{"formula": "isolated system of one neutral argon atom and one neutral barium atom", "case": "lowest electronic state found, positive if the Ba end is positive", "xc": "scalar-relativistic r²SCAN", "dipole moment (0.6 Å apart) [D]": -3.16, "dipole moment (0.7 Å apart) [D]": -0.66, "dipole moment (0.8 Å apart) [D]": 0.72, "dipole moment (0.9 Å apart) [D]": 0.73, "dipole moment (1 Å apart) [D]": 1.90, "dipole moment (1.1 Å apart) [D]": 2.48}
{"formula": "gaseous CrO2(C2H5)Cl", "xc": "ωB97X-D3(BJ)", "remark": "a species has a lower, rearranged form", "dipole moment [D]": 2.96}
{"formula": "gaseous TiCl2(OH)2", "xc": "PBE0-D3(BJ)", "dipole moment [D]": 3.15, "HOMO energy [eV]": -8.98, "theoretical HOMO-LUMO gap [eV]": 6.27, "zero-point energy [kJ/mol]": 73.9, "standard entropy at 298 K [J/(mol K)]": 380, "harmonic wavenumber of the strongest infrared band [cm-1]": 3928}
{"formula": "isolated system of one neutral tin atom and one neutral lead atom", "case": "lowest electronic state found, positive if the Pb end is positive", "xc": "scalar-relativistic r²SCAN", "dipole moment (0.4 Å apart) [D]": -2.10, "dipole moment (0.45 Å apart) [D]": 0.52, "dipole moment (0.5 Å apart) [D]": 3.01, "dipole moment (0.6 Å apart) [D]": 0.44, "dipole moment (0.7 Å apart) [D]": -0.13, "dipole moment (0.8 Å apart) [D]": 0.71}
{"formula": "gaseous WBr", "xc": "PBE0-D3(BJ)", "dipole moment [D]": 3.19, "HOMO energy [eV]": -5.95, "theoretical HOMO-LUMO gap [eV]": 3.27, "zero-point energy [kJ/mol]": 1.5, "standard entropy at 298 K [J/(mol K)]": 278, "harmonic wavenumber of the strongest infrared band [cm-1]": 258}
{"formula": "gaseous SiMe3Br", "case": "name: bromotrimethylsilane", "xc": "ωB97M-V without VV10//ωB97X-D3(BJ)", "dipole moment [D]": 2.38}
{"formula": "gaseous LaI3", "xc": "PBE0-D3(BJ)", "dipole moment [D]": 0.84, "HOMO energy [eV]": -7.72, "theoretical HOMO-LUMO gap [eV]": 4.89, "zero-point energy [kJ/mol]": 3.6, "standard entropy at 298 K [J/(mol K)]": 403, "harmonic wavenumber of the strongest infrared band [cm-1]": 198}
{"formula": "isolated system of one neutral beryllium atom and one neutral boron atom", "case": "lowest electronic state found, positive if the B end is positive", "xc": "scalar-relativistic r²SCAN", "dipole moment (0.25 Å apart) [D]": -0.51, "dipole moment (0.3 Å apart) [D]": -0.65, "dipole moment (0.35 Å apart) [D]": -0.78, "dipole moment (0.4 Å apart) [D]": -0.93, "dipole moment (0.45 Å apart) [D]": -1.08, "dipole moment (0.5 Å apart) [D]": -1.23}